crystal  system  theory  closest I(ads)–Co(surf) contact [Å]
I* on Co/Si-terminated CoSi(100) with 3.4 CH2CHCH2* per nm²  A = 1.17 nm²  rev-vdW-DF2  2.57